{"formula": "PtN2", "sg": "Pa-3", "case": "-1.5% biaxial strain in the (111) plane, other dimensions held", "xc": "DFT (PBEsol)", "average electron effective mass [m0]": 0.80}
{"formula": "K2AsGeH", "sg": "No. 11", "xc": "r2SCAN+rVV10", "average electron effective mass [m0]": 0.19}
{"formula": "alpha-cristobalite SiO2", "sg": "No. 92", "case": "[001]–[100] shear strain: +4.5%", "xc": "TPSS", "average electron effective mass [m0]": 0.57, "experimental value": "SiO2 (amorphous): electron mass = 0.5 m_e (film, tunnelling effective mass, thermally grown thin oxide, Fowler-Nordheim tunnelling)"}
{"formula": "Cs2KMoF6", "sg": "No. 225", "xc": "DFT (r2SCAN)", "remark": "doubtful", "average electron effective mass [m0]": 4.44}